{"formula": "CaPd2Cu", "sg": "I4/mmm", "case": "(114) surface", "xc": "r²SCAN", "surface energy [J/m²]": 0.90}
{"formula": "Th₅Co₂", "sg": "C2/c", "xc": "r²SCAN", "density [g/cm³]": 11.61, "energy above competing phases [meV/atom]": 15, "cohesive energy [eV/atom]": 5.71, "states at Fermi level [per eV per atom]": 1.07}
{"formula": "stannite Cu₂CdSiTe₄", "xc": "r2SCANh", "formation energy [eV per atom]": -0.29}
{"formula": "HfCu₂Si₂", "sg": "I4/mmm", "xc": "r²SCAN", "elongation of the equilibrium shape": 1, "flatness of the equilibrium shape": 1.099, "share of the equilibrium shape on its main form of face [%]": 48, "mean surface energy of the equilibrium shape [J/m²]": 1.28, "formation energy of a 5 nm particle [eV per atom]": -0.249, "sphericity of the equilibrium shape": 0.92}
{"formula": "CeHgV₂O₈", "sg": "I-4m2", "xc": "r²SCAN", "bulk modulus [GPa]": 131}
{"formula": "thorium brannerite (ThTi₂O₆)", "experiment": "density = 6.08 g/cm³ (synthetic, solid-state reaction at 1610 C, X-ray diffraction)", "xc": "HSE", "computed least direct gap [eV]": 4.99, "density [g/cm³]": 6.11, "energy above competing phases [meV/atom]": -2}
{"formula": "Cd₂GeO₄", "sg": "R-3", "case": "(11-20) surface plane", "xc": "r²SCAN", "surface energy [J/m²]": 0.74}
{"formula": "AgAuI₄", "sg": "C2/c", "xc": "r2SCAN+rVV10", "density [g/cm³]": 6.69, "energy above competing phases [meV/atom]": -15, "cohesive energy [eV/atom]": 2.27}
{"formula": "Ni₅O₆", "sg": "C2/m", "xc": "r²SCAN", "volume [Å³ per atom]": 9.5}
{"formula": "PbZrO₃", "sg": "Imm2", "case": "without spin polarization", "xc": "HSE", "computed band gap [eV]": 3.85}
{"formula": "HfTi₂N", "sg": "C2/m", "case": "(1 3 -1) surface plane", "xc": "the study of adsorption in HSE06+D4 (starting from r2SCAN's structures)", "adsorption energy of H by HSE06+D4 [eV]": -1.65, "adsorption energy of N by HSE06+D4 [eV]": -4.67, "adsorption energy of H less that of N by HSE06+D4 [eV]": 3.016}
{"formula": "Mg₂Ir₅GeB₂", "sg": "P4/mbm", "xc": "r2SCAN, from the Fermi surface", "mean plasma frequency [eV]": 3.84}